Calculated properties

| Compound | Method | Remark | Thermochemical reaction threshold ΔE(0 K) [eV] |
|---|---|---|---|
| the gas-phase dissociative electron attachment e⁻ + SiH2(SMe2) → SiH(SMe2) + H⁻ | ωB97M-V//ωB97X-D3(BJ) | not checked against measurements | 2.54 |
| neutral loss of NH₂ on electron ionization of gaseous IrCl₃(NH₂) (products: IrCl₃⁺ + NH₂ + 2 e⁻) | r2SCAN-D4//ωB97X-D3(BJ) | not checked against measurements; a ground state's spin is unsure | 11.87 |
| gas-phase dissociative ionization e⁻ + GaF3(NHMe2) → GaF2(NHMe2)⁺ + F + 2 e⁻ | PBE0-D3(BJ)//ωB97X-D3(BJ) | not checked against measurements | 12.33 |
| loss of F⁻ from FeOF on gas-phase electron attachment to leave neutral FeO | r2SCAN-D4//ωB97X-D3(BJ) | not checked against measurements; a ground state's spin is unsure | 1.73 |